formula	symmetry	system	functional	surface energy [J/m²]
RhSi	Pnma	(011) surface, ending in Si over Rh	DFT-r2SCAN	1.58
GeVTe3	P-1	(101) surface, terminated by Te over Ge	r2SCAN+rVV10	0.40